Simulation summary

| crystal | symmetry | system | functional | remark | result |
|---|---|---|---|---|---|
| RuAl intermetallic | Pm-3m | [110] tensile deformation with full transverse and shear relaxation | r2SCAN | run without spin, though a magnetic state lies lower at the highest stress | Cauchy stress at 1% tensile strain 3.00 GPa; Cauchy stress at 2.5% tensile strain 7.26 GPa; Cauchy stress at 5% tensile strain 13.7 GPa; Cauchy stress at 7.5% tensile strain 19.4 GPa; Cauchy stress at 10% tensile strain 24.4 GPa; Cauchy stress at 12.5% tensile strain 28.7 GPa |
| wurtzite BeO with 50% Zn on the cation sublattice | - | fully relaxed, single Be₂₄Zn₂₄O₄₈ SQS | LDA | not checked against measurements | a-axis lattice constant 2.934 Å; lattice parameter c 4.724 Å |
| periclase (MgO) | - | Mg-site Ba, defect conc. 1E20/cm³, charge 0 | r²SCAN + T-matrix and Boltzmann transport | this method missed its lab check | lattice thermal conductivity at 300 K with defect scattering from the mass difference only 43.1 W/m-K; lattice thermal conductivity at 300 K with defect scattering from force-constant changes only 35.8 W/m-K |
| BN | F-43m | interstitial Cu, charge -1, no free-carrier scattering, 1e20 defects/cm³ | PBEsol (partly with r²SCAN force constants) + T-matrix and Boltzmann transport | the same calculation in r2SCAN missed its lab check on dopants that give free carriers; the defect's scattering is probably a little low; from a small supercell, whose images affect the defect strongly | mean defect-induced phonon scattering rate at 3 THz 1.7 ns⁻¹; mean defect-induced phonon scattering rate at 4 THz 11 ns⁻¹; mean defect-induced phonon scattering rate at 6 THz 370 ns⁻¹; mean defect-induced phonon scattering rate at 8 THz 210 ns⁻¹; mean defect-induced phonon scattering rate at 12 THz 210 ns⁻¹; mean defect-induced phonon scattering rate at 16 THz 180 ns⁻¹ |
| amorphous InGaZnO4 (cooled at 270 K/ps) | - | O atom (bonded to 2 Ga and 1 Zn at 1.86 to 1.94 Å), defect-free, quenched sample 2 | LAK on r²SCAN geometries | such values missed their lab check; a learned potential made the glass | electric quadrupole coupling constant C_Q of the O-17 nucleus 4.91 MHz |
| bare monoclinic HfO2(-111) | - | ordered monolayer of the thiol C8H18S (R-SH → RS* + H*, R = octyl, H* on a surface anion) | BEEF-vdW on rev-vdW-DF2 geometries | this kind of calculation missed its lab check; at one density or more, protons moved, so the layer isn't quite the equation's product | grafting density that minimizes the energy per molecule (candidates 2.29 and 4.58) 2.29 molecules/nm² |
| amorphous InGaZnO_x (In/Ga/Zn molar ratio 1/1/2) | - | In atom (neighbours O at 2.05, 2.09, 2.13, 2.17 and 2.21 Å; nearest metal Zn at 3.03 Å; 4.07 Å from the defect) at an O vacancy (charge +1; the missing O was bonded to 3 In and 1 Zn; nearest metals Zn at 1.9 Å, In at 2.1 Å, In at 2.4 Å, In at 2.7 Å and Zn at 3.6 Å) | HSE06 on r²SCAN geometries | a learned potential made the glass; it may ionize in a larger cell; this form is never the stable one in HSE06 | integrated s spin density within the atom's PAW sphere 0.009 electrons; p component of the local spin magnetization in the PAW sphere 0.003 electrons; d-projected spin population within the atomic PAW sphere 0.001 electrons |
| (101)-oriented alpha-cristobalite SiO₂ with a silanol number of 4.9 OH/nm2 (all single silanols) | - | reaction O-SiH2(NHtBu)* + H → O-SiH(NHtBu)* + H2 (hydrogen abstraction by a radical; following O-H* + SiH2(NHtBu)2 → O-SiH2(NHtBu)* + tBuNH2; the grafted Si is bonded to one O of the surface), in-plane supercell area of 1.63 nm² | HSE06-D3(BJ)//r²SCAN+rVV10 with a CCSD(T) cluster correction | not checked against measurements; no saddle was found | effective barrier with desorption included (largest climb from any state to a later one along the reaction path) 0.06 eV |
| gas-phase dissociation AlCl2(SMe) → AlCl2 + SMe | - | - | CCSD(T)//ωB97X-D3(BJ) | not checked against measurements | dissociation energy at 0 K 3.82 eV |
| LuZnSn₂ intermetallic | P4/nmm | at the r2SCAN equilibrium geometry | r²SCAN + spin-orbit coupling | - | product of bulk resistivity and electron mean free path for current along a, with constant mean free path 13.6 ×10⁻¹⁶ Ω m²; ρλ along the c axis at constant λ 20.3 ×10⁻¹⁶ Ω m²; constant-mean-free-path ρλ (harmonic mean over the three principal axes) 15.2 ×10⁻¹⁶ Ω m² |
| gas-phase reaction Al(CH3)Cl2 → AlCl + CH3Cl | - | - | rev-vdW-DF2//PBE0-D3(BJ) | not checked against measurements | heat of reaction, ΔH, at 298 K 268.1 kJ/mol |
| β-Si3N4 | P63/m | Zr on Si's site | HSE06 | less sure for a partly filled d or f shell; the host's gap may be too narrow | acceptor ionization energy (0/-1) 4.48 eV; (0/-1) CTL below the CBM 1.29 eV; (-1/-2) CTL above the VBM 5.10 eV; (-1/-2) CTL below the CBM 0.67 eV |
| bare Ge(111), with adatoms and rest atoms (2×2) | - | - | PBEsol ΔSCF on r²SCAN+rVV10 geometries | the real surface's full reconstruction is left out; a 3p hole stands in for the 3d one | interior Ge 3d5/2 BE (depth ≈ 4 Å, vs. E_vac, one-point calibration to experiment) 33.86 eV |
| polar orthorhombic (Pca21) Hf0.5Zr0.5O2 with In on 6.25% of the cation sites and Ta on 6.25% of the cation sites | - | stress-free, one quasi-random Hf14Zr14In2Ta2O64 cell, lowest unconstrained path found for polarization reversal in 32 formula units | HSE06 on r²SCAN+rVV10 geometries | - | computed band-gap energy (at the transition state) 5.30 eV |
| OH- and H-passivated Si(100)-2×1 (one of each per dimer, OH lining one side of the row and H the other) | - | C atom (in C3H7O; bonded to H, O and 2 C) of reacted acetone (turned into C3H7O (with H from the slab, on Si)), coverage 0.85 × 10¹⁴ cm⁻² | HSE06 ΔSCF on r²SCAN+rVV10 geometries | not checked against measurements; other products may be lower | core-level C 1s binding-energy shift (relative to C bonded to O and 2 C in gaseous acetone) -3.13 eV |
| intermediate of the gas-phase ligand exchange Ti(N(CH3)2)4 + SiH2Cl2 → Ti(N(CH3)2)3Cl + SiH2ClN(CH3)2 | - | S = 0, old bonds retained and new bonds formed, not on the reaction path | ωB97X-D3(BJ) | - | ΔS with respect to the free reactants at 298 K and 1 bar -202.3 J/(mol K); total Hirshfeld charge of the reactant 1 fragment 0.21 e |
| amorphous carbon-doped silicon oxide (SiCOH) with a methyl/Si molar ratio of unity (represented by Si₂₂C₂₂O₃₃H₆₆) | - | one Ne atom, one amorphous cell, at the diffusion path's bottleneck, nearest atom 1.56 Å from its center in the gas-free matrix, minimum penetrant–matrix distance Ne–H 2.48 Å | rev-vdW-DF2 on r²SCAN+rVV10 geometries | not checked against measurements; the glass is a bond-switching model | permeation barrier (highest point on the lowest-barrier path through the glass, relative to the free gas) 0.10 eV; percolation barrier for diffusion through the glass, measured from the deepest site 0.19 eV |
| gas-phase dissociative ionization e⁻ + GeMe2F → GeMe2⁺ + F + 2 e⁻ | - | - | r²SCAN-D4//ωB97X-D3(BJ) | not checked against measurements | thermochemical reaction threshold ΔE(0 K) 12.28 eV |
| CH₃(ads) on PhEt/Mo(110) (PhEt coverage 1.7 nm⁻²) | - | 1.75 nm² cell, PhEt: ethylbenzene | rev-vdW-DF2 | this method missed its lab check on clean surfaces; the search may have missed a lower arrangement of the layer; the clean surface's cell may differ in width | ΔE_ads relative to the clean surface (positive = weaker adsorption) 0.07 eV |
| sodium–magnesium neutral-atom pair in isolation | - | lowest state found, E_int/Vnn, with Vnn the nuclear repulsion energy | scalar-relativistic r²SCAN | not checked against measurements | screening function at an interatomic distance of 0.1 Å 0.522; screening function at an interatomic distance of 0.125 Å 0.459; screening function at an interatomic distance of 0.15 Å 0.407; screening function at an interatomic distance of 0.2 Å 0.327; screening function at an interatomic distance of 0.25 Å 0.261; screening function at an interatomic distance of 0.3 Å 0.208 |
| polar Pca2₁ Hf₀.₅Zr₀.₅O₂ containing Mg on 3.12% of cation sites together with compensating O-site vacancies on 1.56% of O sites | - | single-domain (111) epitaxial film at -1% in-plane biaxial strain, single Zr₁₆Hf₁₅MgO₆₃ SQS, 1 ∥ long axis, 3 ∥ polarization defined relative to the fluorite phase | r2SCAN | not checked against measurements | effective piezoelectric coefficient d33,f of a clamped film along the film normal -2.79 pm/V |
| hydrogen-containing amorphous carbon (36 at.% H, cell formula C₉₆H₅₄) | - | one N2 molecule, min.-energy site, 1 cell, d(center–nearest atom) = 2.33 Å in pristine glass, min. contact d(N···H) = 2.41 Å | r²SCAN+rVV10 | not checked against measurements; the glass is a bond-switching model; for the intact gas, which may also react with the glass | solution energy (relative to the free gas, negative if bound) -0.13 eV; E_sol(with ZPE) − E_sol(without ZPE) 0.04 eV |
| elementary step SiCl₃F* → SiCl₂F* + Cl* on the Ni-terminated (100) surface of δ-Ni₂Si (axes b < a < c) | - | - | harmonic transition-state theory on rev-vdW-DF2 | this method missed its lab check on barriers | log10(kf/s⁻¹) at 200 °C 8.9; log10(kf/s⁻¹) at 300 °C 9.5; log10(kf/s⁻¹) at 400 °C 10.0; log₁₀(k_−1/s⁻¹), reverse step, per site with θ = 1 for each reacting adsorbate, T = 300 °C -0.1; reactive sticking coefficient at 300 °C (log10) -0.2 |
| Si₃Ge:C (P-4m2, [C] = 7.5×10²⁰ cm⁻³, 2.08% of Si sites) | - | ordered alloy, periodic array of neutral dopants, site beside 4 Si, at the undoped r2SCAN lattice, site symmetry -42m, no spin-orbit coupling | r2SCAN | not checked against measurements; another form is close in energy, and other methods may prefer it | root-mean-square matrix element for electron scattering by dopants, multiplied by the cell volume, at wavevector transfer 0.57 Å⁻¹ and 0.21 eV from the band edge 50 eV Å³ |
| CH₄ adsorbed on the Si-terminated C54 TiSi₂(111) surface | - | - | RPBE//rev-vdW-DF2 | the same calculation in rev-vdW-DF2 missed its lab check | surface binding energy of the adsorbate, Eb (negative if bound) 0.06 eV |
| bare W(110) as against amorphous SiO₂ with 4.1 × 10¹⁴ OH/cm² | - | initial uptake of (cyclopentadienyl)tris(dimethylamido)hafnium after the inhibitor C6H6 (100 Pa; a full layer wherever it stays), precursor supplied at 10 Pa | transition-state theory on r²SCAN+rVV10 (no better than guessing on published processes) | this method missed its lab check on sticking probabilities; first steps on ideal surfaces, not a film's selectivity; one patch of a glass that a learned potential made; the slab has a lower form; this approach missed its lab check on selectivity; uptake on W(110) is rough | log10 of the W(110)/SiO₂ uptake rate ratio at 150 °C -18.0; log10 of the W(110)/SiO₂ uptake rate ratio at 250 °C -16.7; log10 of the W(110)/SiO₂ uptake rate ratio at 350 °C -15.8 |
| amorphous InGaZnO_x (In/Ga/Zn molar ratio 4/2/3) | - | O atom (bonded to 4 In at 2.19 to 2.28 Å), no defects, quench #4 | r²SCAN with semicore states | such values missed their lab check; a learned potential made the glass | electric quadrupole coupling constant C_Q of the O-17 nucleus -2.39 MHz |
| Pca2_1 Hf₀.₅Zr₀.₅O₂ (010) slab in vacuum (2 cation layers) | - | c as the polar axis, Hf and Zr alternating plane by plane, 2 O removed from each face of the 27 Å² slab cell with 2 F added for each one | r²SCAN+rVV10 | not checked against measurements; it may have no barrier to the lower form; rough, as the bare film leaves this phase; only metastable | oxygen-to-fluorine substitution energy of the bare film per O replaced by 2 F (reactant HF, byproduct H₂O, negative if favorable) -2.366 eV |
| reaction Al(MeCp)Cl* → AlCl* + (MeCp)* on Al/Sc-terminated Al3Sc(111) | - | - | r²SCAN+rVV10//rev-vdW-DF2 | this method puts whole depositions too far uphill | reaction energy with each species adsorbed separately -0.61 eV |
| Mo(NtBu)2(NMe2)2 adsorbed on 4H-SiC(0001), with one OH on each top Si atom | - | 0.56 intact molecules per nm² | RPBE-D3//r²SCAN+rVV10 | not checked against measurements; an idealized termination | adsorption energy, negative when adsorption is favourable -0.78 eV |
| the gas-phase reaction CoCp(CO) + SiH3NHSiH3 → CoH(N(SiH3)2)Cp(CO) | - | second reactant: a molecular model of an imide bridge; surface modeled: silicon nitride | PBE0-D3(BJ)//ωB97X-D3(BJ) | not checked against measurements | ΔH‡(298 K) relative to separated reactants on the triplet surface 120.6 kJ/mol |
| AlH(acac) adsorbed on Al-terminated θ-CuAl2(001) | - | acac: acetylacetonate | rev-vdW-DF2 | the surface itself rearranges | aluminum–hydrogen bond length in the adsorbate 1.59 Å |